AgSrSi (P6₃/mmc) by HSE06 -> bulk modulus B 53 GPa
CuSiO₃ (Pmma), +1% biaxial strain in the (001) plane, other dimensions held by vdW-DF-C09 (remark: not the ground state) -> net magnetization 0.0 μB per atom
Hg₃BeTe₄ (P-43m) by TASK -> theoretical minimum direct energy gap 0.767 eV
Cd4Zn3S5Te2 (R3m), +0.5% biaxial strain in the (0001) plane by PET-OMat-S+D3(BJ) (machine-learned potential) (remark: without LO-TO splitting) -> top zone-centre optical mode 320 1/cm
calcite-type MgCO₃, -4.5% uniaxial strain along [1-100], other dimensions held by HSE06+BSE -> exciton binding energy (lowest direct state) 3.272 eV, energy of the lowest optically active exciton 5.673 eV, RI at 589 nm (incl. excitons) 1.714 [experiment: unstrained MgCO3 (magnesite, R-3c): refractive index = 1.65 (orientation-averaged, visible, relative to air)]
TiCu3 (P4/mmm) by PBEsol -> crystal density 7.716 g/cm3, mean nearest-neighbour distance 2.626 Å, lattice constant a 3.723 Å, unit cell dimension c 3.703 Å, average nearest-neighbor distance at the 12-coordinate Ti site 2.628 Å
InAg₂Ca (I4/mmm) by r2SCAN -> lattice constant a 4.947 Å, unit cell dimension c 7.017 Å, crystal density 7.167 g/cm3, mean nearest-neighbour distance 3.033 Å, avg. distance from Ag to its 8 NNs 3.033 Å
AuCuHgSiS4 (I-4) by HISS+SOC -> average volume per atom 20 Å^3/atom